According to GFN1-xTB (tight binding), ordered InAs0.5P0.5 in P-4m2 (-1% uniaxial strain along [001]) has an E_strained − E_unstrained of 0.305 meV per atom and a uniaxial stress (+ tensile, − compressive) of -0.354 GPa.